SrFe2TiO6 (R32) was studied in GGA-PBEsol, where its density equals 5.461 g/cm³, its nearest-neighbor distance averaged over all atoms equals 1.920 angstrom, its lattice parameter along the a axis equals 5.266 angstrom, its length of lattice vector c equals 13.04 angstrom and its average Fe-site bond length (6 nearest neighbors) equals 1.951 angstrom.

Within PET-OMat-S (machine-learned potential), Sn2Ge3SSe4 (Cm, no. 8) (-1% biaxial strain in the (001) plane) is found to have a volume of 24.9 Å³ per atom.

IrCu6Al (R-3m) was studied in SevenNet-l3i5 (machine-learned potential), where its E_form equals 0.03 eV per atom.

GeSi3 (P-6m2) (-0.75% biaxial strain in the (11-20) plane) was studied in GFN1-xTB (tight binding), where its theoretical direct band gap equals 0.865 eV.

GeSiO4 (Cc, no. 9) was studied in GGA-PBE, where its theoretical E_gap equals 4.03 eV.

Within r²SCAN, niobium titanium oxide (NbTi3O8) (C2/m, no. 12) (remark: doubtful) is found to have an electronic density of states near the Fermi level (within about 0.4 eV) of 0.358 states/eV per atom.

cesium cerium oxide (CsCeO2) (P4/mmm, no. 123) (+2% uniaxial strain along [001], other dimensions held) was studied in r²SCAN, where its average v_F equals 1.290 10⁵ m/s and its maximum atom-resolved spin moment equals 0.504 μB.

Within PET-OMAD-S (machine-learned potential), BaCaTi2O6 (P4/mmm) (-2% uniaxial strain along [001]) is found to have a volume of 11.8 Å³ per atom.

Ag2SiF6 (Fm-3m, no. 225) was studied in PBEsol+D3, where its lowest zone-centre optic mode frequency (negative when imaginary) equals -62.36 cm^-1.

Within GGA-PBEsol, the Co-Au-Cu compound CoAu2Cu (C2/m, no. 12) (at 12 GPa) is found to have a total magnetic moment per atom of 0.41 Bohr magnetons per atom.

Within r2SCAN+rVV10, the V-Fe compound VFe4 (Fmmm, no. 69) (remark: doubtful) is found to have a total magnetic moment per atom of 1.72 Bohr magnetons per atom.

Within GGA-PBE, the Fe-Co-In-Al compound Fe2Co4InAl (R-3m, no. 166) is found to have a total magnetic moment per atom of 1.26 Bohr magnetons per atom.